According to r2SCAN on r2SCAN+rVV10 geometries, a C atom (bonded to 2 H, N and C; C-N 1.46 Å, C-C 1.52 Å; one of 3 alike) of intact adsorbed Hf(NEtMe)4 on OH-terminated amorphous SiO$_2$ (4.1 OH nm⁻²) (surface coverage 0.69 nm⁻²) (remark: one small patch, and a learned potential made the glass; the surface is metastable, as it has a lower form; at best metastable, as a reacted form is lower) has a Bader atomic charge q(C) in the electronic ground state of 0.37 e, a q$_{Bader}$(C) with the core hole (hole charge included) of -0.72 e, a Bader electron gain ΔN of the adsorbate in response to core ionization (overestimates the transferred charge) of 0.06 and a spread of initial-state C 1s binding-energy shifts over like sites (maximum minus minimum) of 0.32 eV. At the r2SCAN on r2SCAN+rVV10 geometries level, a C atom (bonded to 3 H and Al, and to Mo of the surface) of intact adsorbed AlMe3 on half-monolayer (2×1) phase of O in triply coordinated sites on Mo(110) (surface coverage 0.89 nm⁻²) (remark: at best metastable, as a reacted form is lower) shows a Bader atomic charge q(C) in the electronic ground state of -0.73 e, a q$_{Bader}$(C) with the core hole (hole charge included) of -1.38 e and a Bader electron gain ΔN of the adsorbate in response to core ionization (overestimates the transferred charge) of 0.46. According to r2SCAN on r2SCAN+rVV10 geometries, a C atom (in C3H5O2; bonded to 2 O and C) of reacted EtCOOH (split into C3H5O2 (on Al) and H (on O)) on bare α-Al$_2$O$_3$ (0001) substrate (surface coverage 0.73 nm⁻²) (remark: other products may be lower; less sure, as electrons probably drifted into a level that the hole pulls down) has a q$_{Bader}$(C) with the core hole (hole charge included) of 0.49 e and a Bader electron gain ΔN of the adsorbate in response to core ionization (overestimates the transferred charge) of 0.21. According to r2SCAN on r2SCAN+rVV10 geometries, a C atom (in CH3In; bonded to 3 H and In) of reacted InMe3 (split into CH3In (on Ir) and 2 × CH3 (on Ir)) on clean (111) surface of iridium (surface coverage 0.98 nm⁻²) (remark: other products may be lower; a charge-transfer final state, so the main line may lie higher) has a q$_{Bader}$(C) with the core hole (hole charge included) of -1.20 e and a Bader electron gain ΔN of the adsorbate in response to core ionization (overestimates the transferred charge) of 0.84.